Formula	System	Method	Remark	Minimum segregation energy over all sites, relative to a substitutional site in bulk Ru (negative if bound) [eV]
Ta-doped (11-22)[1-100] symmetric tilt GB in hcp Ru	one solute atom per 0.95 nm²	DFT (PBEsol)	the same calculation in r2SCAN missed its lab check	-0.37